Simulation summary

## Cu (copper) (#225), Si_Cu–Cl_Cu defect pair, 108-site supercell, 3.75 Å apart, on lattice sites 3.57 Å apart, sharing 4 host neighbours
r2SCAN results
change in the relaxation volume on pairing: -0.1 Å³
largest displacement of a host atom: 0.11 Å
Bader charge of Si: 0.07 e
shortest Si-Cu distance: 2.51 Å
displacement of Si off the lattice site: 0.01 Å
Bader charge of Cl: -0.61 e